Calculated properties

[r2SCAN on HSE06 geometries] baddeleyite-type HfO2, aluminum on the hafnium site neighboring lutetium on the hafnium site, charge -1, spin 1/2, about C1 symmetry, nucleus: O with 1 Al at 1.89 Å, 1 Hf at 2.14 Å and 1 Lu at 2.57 Å, with the most spin (remark: this charge is never the stable one): ¹⁷O CQ = -8.83 MHz, N↑ − N↓ in the atom's Voronoi cell = 0.528 electrons